DFT results

BaSSe<sub>2</sub> (P-42<sub>1</sub>m), (101) surface plane by r2SCAN => ionization potential 4.73 eV
CsDyO<sub>2</sub> (P6<sub>3</sub>/mmc) by r2SCAN => formation energy -2.91 eV/atom
Cr23C6-type B<sub>6</sub>Fe<sub>23</sub>, (111) surface plane by the study of adsorption in BEEF-vdW (on RPBE's structures) => spread of the adsorption energy of O over BEEF-vdW's ensemble 0.24 eV
Ag<sub>4</sub>Hg<sub>3</sub>Se<sub>9</sub>Sn<sub>2</sub> (P1) by r2SCAN+rVV10 => shear modulus 10 GPa, Young's modulus 27 GPa
Al<sub>2</sub>Fe<sub>3</sub>Ge (P-3m1), nonmagnetic calculation by r2SCAN+rVV10 => calculated band gap 0.00 eV
GaO<sub>48</sub>Sc<sub>7</sub>Sr<sub>16</sub>W<sub>8</sub> (P-1) by r2SCAN+U (remark: the magnetic order is undecided) => largest atomic moment 0.43 μB, magnetisation 0.09 T, lead of parallel spins over the best other order 0.0 meV per magnetic atom
Dy<sub>3</sub>In<sub>3</sub>Rh<sub>2</sub> (P-62m) by r2SCAN (remark: 4f moments left out) => magnetic moment 0.00 μB/atom
Ti2Zn2Al (Cmmm), (010) surface by r2SCAN => surface energy 1.70 J/m2
Cu3PS4 (Pmn21), neutral Cu vacancy by r2SCAN => change of the net moment by a vacancy 0.00 μB
CdCl<sub>8</sub>Tl<sub>2</sub> (C2/m) by r2SCAN+rVV10 => bulk modulus 17 GPa
Ca<sub>4</sub>NiO<sub>6</sub> (R-3c) by r2SCAN => bulk modulus 125 GPa
Hg<sub>5</sub>Lu<sub>3</sub>Tl (P6<sub>3</sub>/mcm), (10-10) surface plane by r2SCAN => adsorption energy of whole H2 in r2SCAN -0.22 eV